* a-In–Ga–Zn–O with cation ratio In:Ga:Zn = 5:1:6, In atom (with a share of the trapped electrons; neighbours O at 2.07, 2.17 and 2.18 Å; nearest metal In at 2.89 Å; 1.57 Å from the defect) at an O vacancy with one H 2.6 Å away (charge -1; as H on metal; the missing O was bonded to 2 In and 2 Zn; the metals nearest to the vacant site are In at 1.6 Å, In at 1.9 Å, Zn at 2.6 Å, Zn at 2.7 Å and Zn at 2.9 Å): r2SCAN (remark: a learned potential made the glass; it may ionize in a larger cell; metals trap two of the electrons, and in HSE06 such forms are almost never as stable as charge +1) ns(defect) − ns(no defect) within the same atom's sphere 0.14
* non-crystalline Ga-Zn oxide of metal composition Ga:Zn = 2:1, Zn atom (with a share of the trapped electrons; neighbours O at 1.99, 2.00 and 2.06 Å; nearest metal Ga at 2.56 Å; 4.32 Å from the defect) at interstitial H (charge -1; as a hydroxyl; nearest metals Ga at 2.4 Å, Ga at 2.4 Å, Ga at 2.7 Å, Zn at 2.8 Å and Ga at 3.1 Å): r2SCAN (remark: a learned potential made the glass; metals trap two of the electrons; includes a lasting rearrangement of the glass) ns(defect) − ns(no defect) within the same atom's sphere 0.06
* non-crystalline In-Ga oxide of metal composition In:Ga = 2:1, In atom (with a share of the trapped electrons; neighbours O at 2.14, 2.20 and 2.38 Å; nearest metal In at 3.33 Å; 2.53 Å from the defect) at interstitial H (charge -1; as a hydroxyl; nearest metals Ga at 2.4 Å, In at 2.5 Å, In at 2.7 Å, In at 2.9 Å and In at 3.0 Å): r2SCAN (remark: a learned potential made the glass; the structure isn't a minimum in HSE06; it may ionize in a larger cell; metals trap two of the electrons, and in HSE06 such forms are almost never as stable as charge +1) ns(defect) − ns(no defect) within the same atom's sphere 0.29
* a-In–Ga–Zn–O with cation ratio In:Ga:Zn = 3:1:2, Ga atom (with a share of the trapped electrons; neighbours O at 1.86, 1.87 and 2.00 Å; nearest metal In at 2.68 Å; 2.76 Å from the defect) at interstitial H (charge -1; as a hydroxyl; nearest metals Zn at 2.6 Å, In at 2.8 Å, Ga at 2.8 Å, In at 2.8 Å and Zn at 2.9 Å): r2SCAN (remark: a learned potential made the glass; it may ionize in a larger cell; metals trap two of the electrons, and in HSE06 such forms are almost never as stable as charge +1) ns(defect) − ns(no defect) within the same atom's sphere 0.14
* amorphous In-Ga-Zn oxide (In:Ga:Zn = 1:4:1), Ga atom (with a share of the trapped electrons; neighbours O at 1.91, 1.93 and 1.94 Å; nearest metal Ga at 2.52 Å; 1.52 Å from the defect) at an O vacancy (charge 0; the missing O was bonded to 2 Ga and 1 Zn; nearest metals Ga at 1.5 Å, Ga at 1.6 Å, Zn at 2.7 Å, Ga at 3.0 Å and Ga at 3.5 Å): r2SCAN (remark: a learned potential made the glass) ns(defect) − ns(no defect) within the same atom's sphere 0.12
* a-In–Ga–Zn–O with cation ratio In:Ga:Zn = 10:1:1, In atom (with a share of the trapped electrons; neighbours O at 2.16, 2.21, 2.21 and 2.35 Å; nearest metal In at 3.00 Å; 1.96 Å from the defect) at an O vacancy (charge 0; the missing O was bonded to 4 In; nearest metals In at 1.7 Å, In at 2.0 Å, In at 2.5 Å, In at 2.9 Å and Zn at 3.7 Å): r2SCAN (remark: a learned potential made the glass) ns(defect) − ns(no defect) within the same atom's sphere 0.12
* a-In–Ga–Zn–O with cation ratio In:Ga:Zn = 2:1:1, In atom (with a share of the trapped electrons; neighbours O at 2.13, 2.16, 2.24 and 2.28 Å; nearest metal Zn at 2.85 Å; 1.81 Å from the defect) at an O vacancy (charge 0; the missing O was bonded to 3 In and 1 Zn; nearest metals In at 1.8 Å, Zn at 2.1 Å, In at 2.3 Å, In at 2.3 Å and Ga at 3.3 Å): r2SCAN (remark: a learned potential made the glass) ns(defect) − ns(no defect) within the same atom's sphere 0.17
* amorphous Ga-Zn oxide (Ga:Zn = 1:5), Ga atom (with a share of the trapped electrons; neighbours O at 1.89, 1.92 and 1.94 Å; nearest metal Zn at 2.46 Å; 1.58 Å from the defect) at an O vacancy holding one H (charge -1; as H on metal; the missing O was bonded to 1 Ga and 3 Zn; nearest metals Ga at 1.6 Å, Zn at 1.7 Å, Zn at 2.1 Å, Zn at 2.2 Å and Zn at 3.0 Å): r2SCAN (remark: a learned potential made the glass; it may ionize in a larger cell; metals trap two of the electrons, and in HSE06 such forms are almost never as stable as charge +1) ns(defect) − ns(no defect) within the same atom's sphere 0.10